Relaxed structures from a DFT study of the aqueous cleavage of the Si-O bond of Si(OH)2F-OSi(OH)3 (a cluster model of SiO2) by HF2⁻; no further explicit waters

They can include metastable forms and fragments. Learned potentials proposed many of the starting structures.

The reactants' complex (3 F, 6 H, 6 O and 2 Si atoms, charge -1, singlet), relaxed in B3LYP-D4 in a continuum of water:
17
pbc="F F F"
O -0.697 1.629 -0.975
Si -1.35 0.192 -0.554
O -1.143 -0.939 -1.713
O -2.941 0.364 -0.257
O -0.702 -0.317 0.857
Si 0.588 -0.502 1.81
O 0.317 -0.037 3.342
O 1.889 0.298 1.302
F 0.893 -2.086 1.826
F 1.889 1 -1.179
F 1.464 -0.842 -2.523
H 0.281 1.61 -1.113
H -0.245 -1.02 -2.106
H -3.541 0.562 -0.992
H -0.371 -0.474 3.867
H 1.959 0.575 0.344
H 1.708 -0.013 -1.936

The products' complex (3 F, 6 H, 6 O and 2 Si atoms, charge -1, singlet), relaxed in B3LYP-D4 in a continuum of water:
17
pbc="F F F"
O -0.359 1.526 -2.096
Si 0.482 0.125 -1.927
O 1.077 -0.125 -3.429
O -0.487 -1.13 -1.528
O 1.734 0.276 -0.884
Si -0.671 0.175 1.917
O -1.419 -1.037 1.034
O 0.968 0.472 1.735
F -0.962 1.242 0.619
F -0.398 -0.87 3.235
F -1.575 1.14 2.884
H -0.787 1.809 -1.268
H 1.642 -0.896 -3.582
H -0.87 -1.155 -0.616
H -1.443 -1.898 1.477
H 1.534 -0.017 2.351
H 1.531 0.363 0.079

An intermediate (3 F, 6 H, 6 O and 2 Si atoms, charge -1, singlet), relaxed in B3LYP-D4 in a continuum of water:
17
pbc="F F F"
O 0.264 -2.949 -1.313
Si -0.026 -1.353 -1.106
O -1.518 -1.183 -1.769
O 1.131 -0.523 -1.914
O -0.021 -0.948 0.47
Si -0.414 0.433 1.322
O -1.864 0.57 2.132
O 0.738 1.692 1.255
F -1.112 1.142 -0.1
F 0.306 -0.165 2.735
F 1.767 1.998 -0.927
H 1.157 -3.283 -1.146
H -1.953 -0.342 -1.556
H 1.365 0.383 -1.625
H -2.576 0.939 1.59
H 1.402 1.66 1.962
H 1.352 1.929 -0.009
